| formula | space group | method | remark | formation enthalpy [eV per atom] |
|---|---|---|---|---|
| AgAuClBr | P3m1, trigonal | DFT-PBE | doubtful: it includes the strain energy of another functional's geometry | -0.2 |
| In3GaN4 | Amm2, orthorhombic | PET-OMat-S (machine-learned potential) | - | -0.1 |
| AlGaN2 | R3m, rhombohedral | DFT-PBEsol | - | -1.0 |
| Ta2CrCN2 | P-6m2, hexagonal | PET-OMat-S (machine-learned potential) | - | -0.6 |
| CdSnO2 | P4mm, tetragonal | DFT (LDA) | doubtful: it includes the strain energy of another functional's geometry | -1.2 |
| Ti3P2Te3 | P-62m, hexagonal | PET-OMAD-S (machine-learned potential) | - | -0.4 |
| Li2AgF3 | P-3m1, trigonal | DFT-PBEsol | - | -2.3 |
| La8Se | P-62m, hexagonal | DFT-PBEsol | - | -0.4 |